Computed values

Crystal & Case & Theory & Remark & Activation barrier (from the adsorbed state) [eV] & Transition-state energy (relative to the separated reactants) [eV] & Reverse barrier (from an intermediate) [eV] & Overall barrier (largest rise from any state to a later one, desorption included) [eV] \\
\hline
α-cristobalite SiO2(101) with a single-silanol density of 4.9 × 10^14 cm⁻² & etch step (*O)SiF3 + HF(g) + NH3(g) → *OH + NH3(g) + SiF4(g) (HF breaking the last Si-O back bond, with NH3 as the proton's relay; once the site has reacted with 2 HF), surface area of 1.63 nm² per cell & HSE06-D3(BJ)//r2SCAN+rVV10 & r2SCAN+rVV10 missed its lab check on barriers; a higher saddle may lie on the way; a lower path may exist & 0.97 & -0.77 & 0.52 & 1.67 \\